Simulation summary

Q: What does r2SCAN-D4/SMD//B3LYP-D4 give for Si-Si bond oxidation by H2O2 in water (silicon cluster model Si(OH)3-SiH3) (2 further explicit waters, etchant at 1 mol/L, multistep oxidation) (remark: this method missed its lab check; in ωB97M-V/SMD it lies below a neighboring minimum, so is no barrier from that side)?
A: The ΔG(separated reactants → TS1) for Si-O formation with 2 H transfers at 25 °C is 59.1 kJ/mol and the relative Gibbs energy of TS2 (hydrogen transfer, 25 °C, separated reactants as zero) is 60.5 kJ/mol.

Task: estimate the rev-vdW-DF2 result for the reaction Ti(CH3CH(CH3)O)N* → TiN* + CH3CH(CH3)O* on N/Ti-terminated TiN(100) (remark: this method puts whole depositions too far uphill).
Answer: reaction energy at infinite separation of the adsorbed species 1.17 eV

Q: What does optB88-vdW//r2SCAN+rVV10 give for the reaction [C6H4N3]* + MoCl5 → Cl* + [C6H4N3]MoCl4 at a full inhibitor layer of benzotriazole (bound by benzotriazole + OH* → C6H4N3* + H2O; 2.1 per nm²) on amorphous SiO2 with 4.1 OH per nm² (1.45 nm² cell) (remark: not checked against measurements; from a constrained structure, not a true saddle; one patch of a glass that a learned potential made; the slab has a lower form)?
A: The transition-state level, with the zero of energy at the separated reactants is 0.89 eV and the activation barrier relative to the adsorbed state is 1.94 eV.

Task: estimate the r2SCAN-D4/SMD//B3LYP-D4 result for Si–N bond rupture upon H3PO4 attack on the silicon nitride model compound SiF3-NH2 in aqueous media (3 further explicit waters, etchant at 1 mol/L, associative path) (remark: this method missed its lab check; another path, with a much lower barrier, may be taken instead; ωB97M-V's Si-N barriers are far below those from measured etch rates).
Answer: largest free energy barrier at 25 °C measured from the reactants or any preceding minimum 65.6 kJ/mol and decadic logarithm of the Eyring–Polanyi rate per bond in s⁻¹ at 25 °C with etchant at 1 mol dm⁻³ 1.3

Task: estimate the LAK on r2SCAN geometries result for an O atom (bonded to 2 In and 2 Zn; to 2 In and 1 Zn without the defect; 3.09 Å from the defect) at an O vacancy (charge 0; the missing O was bonded to 2 In, 1 Ga and 1 Zn; nearest metals Ga at 1.6 Å, In at 1.8 Å, Zn at 2.3 Å, In at 2.7 Å and In at 3.5 Å) in amorphous indium gallium zinc oxide with an atomic ratio of In:Ga:Zn = 5:1:6 (remark: such values missed their lab check; a learned potential made the glass).
Answer: nuclear quadrupole coupling constant C_Q of ¹⁷O -3.82 MHz

Task: estimate the ωB97M-V//ωB97X-D3(BJ) result for gaseous Mn(MeCp)(CO)3 (name: tricarbonyl(methylcyclopentadienyl)manganese) (remark: not checked against measurements; the double hybrid and the other functionals disagree).
Answer: VIE 7.72 eV

Q: What does r2SCAN ΔSCF give for the fluorine–aluminum complex (F(i)–Al(Ga)) in InGaZnO4 in P2/m (Ga and Zn ordered in rows, charge -1, atom: Al with 1 F at 1.82 Å and 5 O at 1.87 to 2.09 Å, part of the defect) (remark: such values missed their lab check, which had only other elements)?
A: The Al 2p core-level shift with respect to Al_Ga in the 0 charge state is -0.27 eV, the initial-state contribution to the Al 2p core-level shift relative to substitutional Al on the Ga site in charge state 0 is -0.29 eV and the final-state relaxation contribution to the Al 2p BE shift (reference: Al on the Ga sublattice at charge 0) is 0.02 eV.

Task: estimate the PBEsol on r2SCAN+rVV10 geometries result for a vacuum-separated HfO2 (001) slab containing 4 cation layers and constructed from the monoclinic structure (space group P21/c) (with 2 H2O taken up on each face per 26 Å² cell) (remark: not checked against measurements; sensitive to the arrangement of H).
Answer: abs(E_vac(top face) − E_vac(bottom face)) 0.01 eV